Computed values

r2SCAN gives Cu2AsO4 in I4_1/amd a density of states within about 0.4 eV of the Fermi level of 0.296 states/eV per atom, a spin polarisation near the Fermi level of -99.00 % and a largest spin moment on one atom of 0.391 μB.
HISS gives Au6PdTi in C2/m a density of states within about 0.4 eV of the Fermi level of 0.375 states/eV per atom.